With HSE, we obtain for a F substitutional on C paired with a P substitutional on Si in 4H-SiC (4H polytype, charge +1, spin 1/2, on the hexagonal site of Si and the quasi-cubic site of C, about C1 symmetry, nucleus: C with 4 Si at 1.88 to 1.89 Å, 1.88 Å from the atom with the most spin) a ¹³C hyperfine tensor eigenvalue with the smallest absolute value of 5.36 MHz, a principal ¹³C hyperfine coupling constant of intermediate magnitude of 5.55 MHz, a principal ¹³C hyperfine coupling constant of largest magnitude of 15.3 MHz and a core-polarization contribution to the ¹³C isotropic hyperfine coupling constant of -2.09 MHz.